- KNa$_2$Y$_3$Hg$_4$ in No. 129: r2SCAN+rVV10 total magnetic moment per atom 0.00 Bohr magnetons per atom
- ScTaN in P63mc: r2SCAN total magnetic moment per atom 0.00 Bohr magnetons per atom
- Rb$_2$Hf$_6$N$_9$ in No. 148: r2SCAN total magnetic moment per atom 0.00 Bohr magnetons per atom
- Hf$_2$HgB$_3$ in No. 164: r2SCAN total magnetic moment per atom 0.00 Bohr magnetons per atom
- InGaN2 in Pna21: r2SCAN+rVV10 total magnetic moment per atom 0.00 Bohr magnetons per atom
- MnFe$_6$Co$_4$Al in No. 129: r2SCAN total magnetic moment per atom 2.05 Bohr magnetons per atom
- Zr$_3$TiGe$_5$ in No. 193: r2SCAN total magnetic moment per atom 0.00 Bohr magnetons per atom
- BaMg$_2$Ga$_2$N$_4$ in No. 83: r2SCAN total magnetic moment per atom 0.00 Bohr magnetons per atom